Computed values

Calculations on ThPS [P4/nmm] with r²SCAN+rVV10 yield a ΔHf of -1.8 eV atom⁻¹.
With r²SCAN+rVV10, we obtain for KY2InSe4 [P2/m] a ΔHf of -1.8 eV atom⁻¹.
Calculations on WB [Pnma] with r2SCAN meta-GGA yield a ΔHf of -0.3 eV atom⁻¹. Experimentally, WB (α, tetragonal Bg α-MoB-type, I41/amd) has a formation enthalpy of -63 kJ/mol (298 K).
With r2SCAN meta-GGA, we obtain for Sc2IF5 [Pbam] a ΔHf of -3.8 eV atom⁻¹.
Calculations on Zr3Ni3Sb4 [I-43d] with r²SCAN+rVV10 yield a ΔHf of -0.7 eV atom⁻¹.
With r2SCAN meta-GGA, we obtain for SrAl2Te2S2 [R-3m] a ΔHf of -1.3 eV atom⁻¹.
Calculations on Cu2SiSe3 [Cc] with HSEsol yield a ΔHf of -0.4 eV atom⁻¹.
Calculations on W2MoAu2Si5 [Pmmn] with r2SCAN meta-GGA yield a ΔHf of -0.2 eV atom⁻¹.
With r²SCAN+D4, we obtain for Ga2GeS2 [P-3m1] a ΔHf of -0.6 eV atom⁻¹.
With r2SCAN meta-GGA, we obtain for Hf4Tl2C3 [C2/m] a ΔHf of -0.7 eV atom⁻¹.
With r2SCAN meta-GGA, we obtain for SrAg3Ru4O12 [C2/m] a ΔHf of -1.1 eV atom⁻¹.
Calculations on NdCuSi [P63/mmc] with r2SCAN meta-GGA yield a ΔHf of -0.7 eV atom⁻¹.
Calculations on V3Ni13Zn2 [Cmmm] with r2SCAN meta-GGA yield a ΔHf of -0.2 eV atom⁻¹.
With r2SCAN meta-GGA, we obtain for PbMg16Hf15N32 [P-4m2] a ΔHf of -1.6 eV atom⁻¹.
With r2SCAN meta-GGA, we obtain for Tc3RuO [P-3m1] a ΔHf of -0.5 eV atom⁻¹.
With r2SCAN meta-GGA, we obtain for Ho5Os4Ge10 [P4/mbm] a ΔHf of -0.6 eV atom⁻¹.
With r²SCANh, we obtain for Sr16Ca7NiTiW7O48 [P1] a ΔHf of -3.0 eV atom⁻¹.
With HSE06 hybrid DFT, we obtain for GeO2 [Pbcn] a ΔHf of -1.7 eV atom⁻¹. When GeO2 (amorphous) is measured, the formation enthalpy is -540 kJ/mol.
With r²SCAN+rVV10, we obtain for Cs2SnTe4 [P-1] a ΔHf of -0.7 eV atom⁻¹.
Calculations on KNi2GaO6 [P-31m] with r²SCAN+U yield a ΔHf of -1.3 eV atom⁻¹.
Calculations on TiGe7Si8S32 [P-4] with r²SCANh yield a ΔHf of -0.6 eV atom⁻¹.
With r2SCAN meta-GGA, we obtain for NaBe4NbO7 [P63mc] a ΔHf of -2.9 eV atom⁻¹.
Calculations on Ti6N5 [C2/m] with r2SCAN meta-GGA yield a ΔHf of -1.9 eV atom⁻¹.
With r2SCAN meta-GGA, we obtain for NiZr7Te14 [P3] a ΔHf of -1.0 eV atom⁻¹.
With r2SCAN meta-GGA, we obtain for PbSn3O8 [Immm] a ΔHf of -1.6 eV atom⁻¹.
Calculations on Pb2Bi2Cu2O4TeSe [P4/nmm] with r²SCAN+rVV10 yield a ΔHf of -0.9 eV atom⁻¹.
With DFT (PBEsol), we obtain for TaNb2N3 [P-6m2] a ΔHf of -1.3 eV atom⁻¹.
With PBE0, we obtain for Y7AlSi8O28 [P2] a ΔHf of -3.3 eV atom⁻¹.
With r2SCAN meta-GGA, we obtain for CsLuSc2Hf2N6 [P-3m1] a ΔHf of -1.8 eV atom⁻¹.
Calculations on CsNb5O13 [C2/m] with r2SCAN meta-GGA yield a ΔHf of -2.8 eV atom⁻¹.
Calculations on K4Na2LiAl3Ge2O12 [P1] with r2SCAN meta-GGA yield a ΔHf of -2.4 eV atom⁻¹.
Calculations on α-Bi2O3 [P21/c] with DFT (PBEsol) yield a ΔHf of -1.3 eV atom⁻¹. Measurements on Bi2O3 (P21/c) find a formation enthalpy of -577 kJ/mol (298 K).